According to PET-OMat-S (machine-learned potential), Zn2Ge2PAs3 [P1] (P1 order) has an energy relative to the C2 order of 31.35 meV/atom.
According to LDA, Sr2ScNbO6 [Fm-3m, No. 225] has a theoretical band gap of 2.8 eV.
According to MACE-MPA-0 (machine-learned potential), BaCeMn2O6 [P4/mmm, No. 123] has a volume of 12 Å³/atom.
At the HSE06 level, Sc2VPO8 [I-4m2, No. 119] (1.5 GPa) shows an electron effective mass of 1.51 m_e.